Formula, Symmetry, Theory, ρ_calc [g/cm³], Decomposition energy (negative if stable) [meV atom⁻¹], Cohesive energy per atom [eV atom⁻¹]
thallium silver fluoride TlAgF4, "I4_1/a, tetragonal", DFT (r2SCAN), 7.64, 26, 3.13